Computed values

When a defect pair of yttrium on the hafnium site and an oxygen-site vacancy in hafnon (HfSiO₄) (charge 0, spin 1/2, about Cs symmetry, nucleus: Si with 3 O at 1.61 to 1.62 Å, with the most spin) is calculated with r2SCAN on HSE06 geometries (remark: this charge is never the stable one; the isotropic part lacks core polarization), the isotropic ²⁹Si hyperfine parameter A_iso is -573 MHz and the ²⁹Si dipolar hyperfine coupling T (A∥ = a_iso + 2T) is -43.5 MHz.